Calculated properties

1. amorphous InGaO_x (In/Ga = 2/1), In atom (with a share of the trapped electrons; neighbours O at 2.19, 2.22, 2.26, 2.29 and 2.64 Å; nearest metal Ga at 2.66 Å; 1.75 Å from the defect) at an O vacancy (charge 0; the missing O was bonded to 1 In and 2 Ga; nearest metals In at 1.8 Å, Ga at 1.8 Å, Ga at 2.7 Å, Ga at 3.0 Å and In at 3.6 Å): r²SCAN ΔSCF (remark: not checked against measurements; a learned potential made the glass; the structure isn't a minimum in HSE06; it may ionize in a larger cell) In 3d BE shift vs. mean In BE of the defect-free film -0.51 eV
2. amorphous SiO2 on amorphous InGaZnO4, In atom (bonded to 5 O at 2.04 to 2.35 Å; 2.5 Å from the defect's centre; 4.5 Å into the amorphous InGaZnO4 from the interface) at C on O's site with added H (charge +5; 5.2 Å into the amorphous InGaZnO4 from the interface) in a stack: HSE06 ΔSCF (remark: atoms' shifts narrowly missed their lab check; one small model of the interface; includes a wider rearrangement of the stack; an unsure alignment; atoms move off their sites) In 3d BE shift (reference: mean peak position inside the amorphous InGaZnO<sub>4</sub>, defect absent) 0.74 eV
3. non-crystalline In–Ga–Zn oxide with [In]:[Ga]:[Zn] = 3:1:1, In atom (neighbours O at 2.03, 2.24, 2.28, 2.33 and 2.33 Å; H at 1.86 Å; nearest metal Ga at 3.15 Å; 1.86 Å from the defect) at interstitial H (charge -1; as H on metal; nearest metals In at 1.9 Å, In at 1.9 Å, Ga at 3.2 Å, Ga at 3.3 Å and Ga at 3.3 Å): HSE06 ΔSCF on r²SCAN geometries (remark: not checked against measurements; a learned potential made the glass; usually not the lowest form at this charge; without the cell's charged background, about 0.2 eV higher per unit of positive charge) In 3d BE shift vs. mean In BE of the defect-free film 0.01 eV
4. amorphous InZnO_x (In/Zn = 2/1), In atom (neighbours O at 2.03, 2.06, 2.12 and 2.14 Å; nearest metal Zn at 3.16 Å), defect-free, melt-quenched sample 5: LAK ΔSCF on r²SCAN geometries (remark: not checked against measurements; a learned potential made the glass) In 3d BE shift vs. mean In BE of the defect-free film 0.58 eV